Calculated properties

CCSD(T)//ωB97X-D3(BJ) predicts that the gas-phase dissociative ionization e⁻ + SiH(NMe2)2 → Si(NMe2)2⁺ + H + 2 e⁻ (remark: not checked against measurements) has a thermodynamic threshold (T = 0 K) of 9.35 eV.

ωB97M-V//ωB97X-D3(BJ) gives the appearance of F⁺ from gaseous SnF4(NH3) under electron impact (co-products: SnF3(NH3) + 2 e⁻) (remark: not checked against measurements) a thermodynamic threshold (T = 0 K) of 22.18 eV.

PBE0-D3(BJ)//ωB97X-D3(BJ) gives the gas-phase dissociative ionization e⁻ + GaMe2(OH) → GaMe(OH)⁺ + CH3 + 2 e⁻ (remark: not checked against measurements) a thermodynamic threshold (T = 0 K) of 9.80 eV.

ωB97M-V//ωB97X-D3(BJ) predicts that the gas-phase dissociative ionization e⁻ + Ta(NtBu)H3 → TaH3 + NtBu⁺ (rearranged) + 2 e⁻ (remark: not checked against measurements; unsure, as CCSD(T) disagrees) has a thermodynamic threshold (T = 0 K) of 12.51 eV.

CCSD(T)//ωB97X-D3(BJ) gives dissociative electron attachment to gas-phase Si(O)H(OH) yielding O⁻ and SiH(OH) (remark: not checked against measurements) a thermodynamic threshold (T = 0 K) of 4.88 eV.

ωB97M-V//ωB97X-D3(BJ) gives Br-atom loss on electron ionization of gaseous RhCl2Br (products: RhCl2⁺ + Br + 2 e⁻) (remark: not checked against measurements; a ground state's spin is unsure) a thermodynamic threshold (T = 0 K) of 11.76 eV.

B2GP-PLYP-D3(BJ)//ωB97X-D3(BJ) gives dissociative electron attachment to gas-phase InO2 yielding O⁻ and InO (remark: not checked against measurements) a thermodynamic threshold (T = 0 K) of 0.99 eV.

CCSD(T)//ωB97X-D3(BJ) gives the gas-phase dissociative ionization e⁻ + TiBr4 → TiBr3⁺ + Br + 2 e⁻ (remark: not checked against measurements; some of this molecule's thresholds have a large triples correction) a thermodynamic threshold (T = 0 K) of 11.85 eV.

B2GP-PLYP-D3(BJ)//ωB97X-D3(BJ) gives dissociative electron ionisation of isolated FeF2(CO)4 (products: FeF2(CO)3, CO⁺, 2 e⁻) (remark: not checked against measurements; a ground state's spin is unsure) a thermodynamic threshold (T = 0 K) of 14.07 eV.

r2SCAN-D4//ωB97X-D3(BJ) predicts that the gas-phase dissociative electron attachment e⁻ + PhOMe → C7H7O (SMILES [CH2]Oc1ccccc1) + H⁻ (parent molecule: anisole) (remark: not checked against measurements) has a thermodynamic threshold (T = 0 K) of 3.25 eV.

r2SCAN-D4//ωB97X-D3(BJ) gives the gas-phase dissociative electron attachment e⁻ + IrMeF2 → IrMeF + F⁻ (remark: not checked against measurements; a ground state's spin is unsure) a thermodynamic threshold (T = 0 K) of 1.50 eV.

r2SCAN-D4//ωB97X-D3(BJ) gives dissociative electron ionisation of isolated CF3CF2CH3 (products: C2F5, CH3⁺, 2 e⁻) (parent molecule: 1,1,1,2,2-pentafluoropropane) a thermodynamic threshold (T = 0 K) of 14.02 eV.

ωB97M-V//ωB97X-D3(BJ) predicts that the gas-phase dissociative ionization e⁻ + PH2(NEt2) → PH2⁺ + NEt2 + 2 e⁻ (remark: not checked against measurements) has a thermodynamic threshold (T = 0 K) of 12.45 eV.

r2SCAN-D4//ωB97X-D3(BJ) predicts that the gas-phase dissociative electron attachment e⁻ + ZnEt(OEt) → Zn(OEt) + C2H5⁻ (remark: not checked against measurements) has a thermodynamic threshold (T = 0 K) of 3.16 eV.

ωB97M-V//ωB97X-D3(BJ) predicts that the gas-phase dissociative electron attachment e⁻ + Zr(SiH3)4 → Zr(SiH3)3 + SiH3⁻ (remark: not checked against measurements) has a thermodynamic threshold (T = 0 K) of 0.84 eV.

B2GP-PLYP-D3(BJ)//ωB97X-D3(BJ) predicts that the appearance of Cl⁺ from gaseous GeCl(NH2) under electron impact (co-products: Ge(NH2) + 2 e⁻) (remark: not checked against measurements) has a thermodynamic threshold (T = 0 K) of 17.04 eV.

ωB97M-V//ωB97X-D3(BJ) gives the reaction OsO4(g) + e⁻ → OsO3⁺(g) + O⁻(g) + e⁻ (remark: not checked against measurements) a thermodynamic threshold (T = 0 K) of 13.96 eV.

ωB97M-V//ωB97X-D3(BJ) predicts that the gas-phase dissociative electron attachment e⁻ + HfCl2(NEt2) → HfCl(NEt2)⁻ + Cl (remark: not checked against measurements) has a thermodynamic threshold (T = 0 K) of 4.65 eV.

PBE0-D3(BJ)//ωB97X-D3(BJ) predicts that the gas-phase dissociative ionization e⁻ + TiMe2 → TiMe⁺ + CH3 + 2 e⁻ (remark: not checked against measurements) has a thermodynamic threshold (T = 0 K) of 9.05 eV.

ωB97M-V//ωB97X-D3(BJ) predicts that the gas-phase dissociative ionization e⁻ + HfF(NMe2)3 → Hf(NMe2)3 + F⁺ + 2 e⁻ (remark: not checked against measurements) has a thermodynamic threshold (T = 0 K) of 24.57 eV.

r2SCAN-D4//ωB97X-D3(BJ) predicts that the gas-phase dissociative ionization e⁻ + Mo(NtBu)2Cl2 → Mo(NtBu)2Cl + Cl⁺ + 2 e⁻ (remark: not checked against measurements) has a thermodynamic threshold (T = 0 K) of 17.35 eV.

r2SCAN-D4//ωB97X-D3(BJ) gives the gas-phase dissociative ionization e⁻ + n-C5H12 → CH3CHCH2CH2CH3⁺ + H + 2 e⁻ (parent molecule: pentane) a thermodynamic threshold (T = 0 K) of 11.03 eV.

B2GP-PLYP-D3(BJ)//ωB97X-D3(BJ) predicts that the gas-phase dissociative ionization e⁻ + Sn(tBu)(NMe2) → Sn(NMe2)⁺ + tBu + 2 e⁻ (remark: not checked against measurements) has a thermodynamic threshold (T = 0 K) of 8.18 eV.

PBE0-D3(BJ)//ωB97X-D3(BJ) predicts that dissociative electron attachment to gas-phase BH3 yielding H⁻ and BH2 (remark: not checked against measurements) has a thermodynamic threshold (T = 0 K) of 3.73 eV.

PBE0-D3(BJ)//ωB97X-D3(BJ) gives the gas-phase dissociative ionization e⁻ + RhCp(CO)(PH3) → RhCp(CO) + PH3⁺ + 2 e⁻ (remark: not checked against measurements; a ground state's spin is unsure) a thermodynamic threshold (T = 0 K) of 11.80 eV.

r2SCAN-D4//ωB97X-D3(BJ) gives the gas-phase dissociative ionization e⁻ + TaCl4(NHMe) → TaCl3(NHMe)⁺ + Cl + 2 e⁻ (remark: not checked against measurements) a thermodynamic threshold (T = 0 K) of 10.39 eV.

r2SCAN-D4//ωB97X-D3(BJ) predicts that H-atom loss on electron ionization of gaseous IrO2H (products: IrO2⁺ + H + 2 e⁻) (remark: not checked against measurements) has a thermodynamic threshold (T = 0 K) of 14.07 eV.

r2SCAN-D4//ωB97X-D3(BJ) predicts that electron-attachment-induced NH2 loss from gas-phase Mg(NH2)2 giving Mg(NH2)⁻ (remark: not checked against measurements) has a thermodynamic threshold (T = 0 K) of 2.43 eV.

r2SCAN-D4//ωB97X-D3(BJ) gives the EI fragmentation pathway ClO + e⁻ → O⁺ + Cl + 2e⁻ (gas phase) (remark: not checked against measurements) a thermodynamic threshold (T = 0 K) of 16.64 eV.

ωB97M-V//ωB97X-D3(BJ) gives the gas-phase ion-pair formation e⁻ + LaBr → La⁺ + Br⁻ + e⁻ (remark: not checked against measurements; a ground state's spin is unsure; spin-contaminated; an atom's spin-orbit lowering may be too small) a thermodynamic threshold (T = 0 K) of 6.64 eV.

ωB97M-V//ωB97X-D3(BJ) predicts that the gas-phase dissociative electron attachment e⁻ + GeCl2(NMe3) → GeCl(NMe3) + Cl⁻ (remark: not checked against measurements) has a thermodynamic threshold (T = 0 K) of 0.61 eV.

CCSD(T)//ωB97X-D3(BJ) gives the gas-phase dissociative ionization e⁻ + SiF2(NMe2) → SiF2⁺ + NMe2 + 2 e⁻ (remark: not checked against measurements) a thermodynamic threshold (T = 0 K) of 12.82 eV.